DFT results

Q: What does EAM (force field) give for γ′-AlNi3 [No. 221] (under 16 GPa pressure)?
A: The volume is 10.2 Å³ per atom.

Q: What does PBE give for Mo2Ti2CN3 [P3m1]?
A: The density is 7.008 g/cm³, the mean distance to the nearest neighbour is 2.162 Å, the lattice constant a is 2.892 Å, the lattice constant c is 11.18 Å and the mean distance from the Ti site to its 6 nearest neighbours is 2.168 Å.

Task: estimate the PBEsol result for TiSiO4 [No. 20] (cell parameters taken from GeSiO4).
Answer: calculated band gap 4.08 eV

Q: What does PBEsol give for PbVS2 [No. 194] ((11-20) in-plane biaxial strain of -2%)?
A: The energy relative to the unstrained cell is 10.23 meV/atom and the mean in-plane stress, positive in tension is -4.320 GPa.

Task: estimate the HSE06@PBE result for SnHfS4 [No. 164] ((0001) in-plane biaxial strain of -0.8%).
Answer: calculated smallest direct gap 2.473 eV

Task: estimate the PET-MAD-S 1.6 (machine-learned potential) result for NaAuAs [P63/mmc] (remark: without LO-TO splitting).
Answer: top optical phonon 203 cm⁻¹

Q: What does TASK give for WSTe [No. 160] (under 4 GPa pressure)?
A: The mean electron mass is 0.38 electron masses.

Task: estimate the PBE result for RbCsF2 [No. 166].
Answer: bulk modulus 23 GPa

Q: What does GFN1-xTB (tight binding) give for InGa3As3Sb [No. 8]?
A: The volume is 25.4 Å³ per atom.

Q: What does HSE06@PBE give for AgLiBaGeSe4 [No. 82] (+3% axial strain along [001] at fixed cross-section)?
A: The calculated band gap is 1.59 eV.

Q: What does PBE give for Sn [No. 221]?
A: The density of states within about 0.4 eV of the Fermi level is 0.581 states/eV per atom.

Q: What does AM05 give for La3InC [Pm-3m]?
A: The volume is 27.8 Å³ per atom.